Formula & Symmetry & System & Functional & Remark & Result \\
\hline
monoclinic zirconium dioxide & P2$_1$/c & O$_{\mathrm{i}}$-Cl$_{\mathrm{O}}$ complex, in its lowest form at each charge & DFT-HSE06 & not checked against measurements & transition level above the valence band top at a hydrostatic volume change of -1.5% (+1/-1) 2.162 eV; transition level above the valence band top at a hydrostatic volume change of +1.5% (+1/-1) 2.149 eV; transition level above the valence band top at -2% biaxial strain in the (001) plane (+1/-1) 2.075 eV; transition level above the valence band top at +2% biaxial strain in the (001) plane (+1/-1) 2.249 eV; transition level above the valence band top at -1% strain under uniaxial stress along [100] (+1/-1) 2.157 eV; transition level above the valence band top at +1% strain under uniaxial stress along [100] (+1/-1) 2.130 eV \\
clean Mo(110) surface & - & C atom (in C12H11Mo; bonded to H, 2 C and Mo, and to Mo of the surface; C-C 1.43 to 1.47 Å, C-Mo 2.47 Å, C-surface Mo 2.70 Å) of reacted Mo(C6H6)2 (split into C12H11Mo (on Mo) and H (on Mo)), coverage 0.89 per nm² & r2SCAN on r2SCAN+rVV10 geometries & other products may be lower & Bader charge of C (ground state) -0.26 e; Bader charge of C (with the core hole, counting its charge) -1.25 e; adsorbate's gain of Bader electrons with the core hole (which overstates the charge transfer) 0.87 \\
amorphous InGaZnO4 (cooled at 270 K/ps) & - & In atom (bonded to 6 O; to 5 O without the defect; 2.68 Å from the defect) at an O vacancy holding two H (charge +2; as one H on metal and a hydroxyl; the missing O was bonded to 3 Zn; nearest metals Zn at 1.8 Å, Zn at 2.2 Å, Zn at 2.5 Å, Zn at 3.2 Å and In at 3.7 Å) & DFT-r2SCAN & not checked against measurements; a learned potential made the glass; without the cell's charged background, about 0.2 eV higher per unit of positive charge; with the core hole its sign may differ & initial-state In 1s binding-energy shift (relative to its element's mean in the defect-free film) 0.52 eV; initial-state In 1s binding-energy shift (relative to the same atom without the defect) 0.45 eV \\
amorphous In-Ga-Zn-O (In:Ga:Zn = 1:1:4) & - & O atom (bonded to 1 Ga and 2 Zn; 3.94 Å from the defect) at an O vacancy (charge +2; the missing O was bonded to 1 In and 3 Zn; nearest metals Zn at 1.9 Å, Zn at 2.1 Å, In at 2.2 Å, Zn at 2.5 Å and Zn at 3.6 Å) & DFT-r2SCAN & such values missed their lab check; a learned potential made the glass & quadrupole coupling C_Q of ¹⁷O 5.03 MHz; field-gradient asymmetry η 0.31 \\